Simulation summary

CH3O adsorbed on Mo(321) with an F precoverage of 10.8 nm⁻², 1.11 nm² cell by rev-vdW-DF2 => Bader net charge Q_ads -0.50 e, work function shift upon adsorption -0.21 eV, highest harmonic vibrational frequency of the adsorbate 3067 cm^-1